First-principles data

formula; case; theory; remark; C_Q(²H) [MHz]; EFG tensor asymmetry
InGaZnO₄ with an amorphous structure; "H atom (of a hydroxyl; nearest O at 0.984 and 1.85 Å; its O has Ga at 1.89 Å (which has 4 O), Zn at 2.03 Å (4 O)) at interstitial H (charge +1; as a hydroxyl; nearest metals Ga at 2.3 Å, Ga at 2.4 Å, Zn at 2.6 Å, Zn at 2.6 Å and Ga at 2.9 Å)"; LAK on r²SCAN geometries; "such values missed their lab check, which had only other elements; a learned potential made the glass"; 0.234; 0.07